First-principles data

Task: estimate the WC result for tetragonal Ga2InZn (P4/mmm, no. 123).
Answer: DOS within ~0.2 eV of E_F 0.398 states/eV per atom

Task: estimate the LAK result for rock-salt titanium nitride (Fm-3m, no. 225) (under biaxial strain of +2.4% in the (111) plane).
Answer: DOS within ~0.2 eV of E_F 0.448 states/eV per atom, mean carrier speed at the Fermi energy 6.697 10⁵ m/s, energy relative to the unstrained structure 20.67 meV/atom and mean in-plane stress (negative in compression) 12.93 GPa